First-principles data

Si₇C [C2/m, No. 12] (+2.25% biaxial strain in the (001) plane) was studied in MACE-MPA-0 (machine-learned potential), where its cell volume per atom equals 18.2 Å^3/atom.